Simulation summary

According to r2SCAN, Ag2KSbSe4 (I-42m) (+0.5% biaxial strain in the (100) plane) has a volume of 29.0 Å3/atom.
At the rVV10 level, C3N6Y2 (C2/m) shows a volume of 12.9 Å3/atom.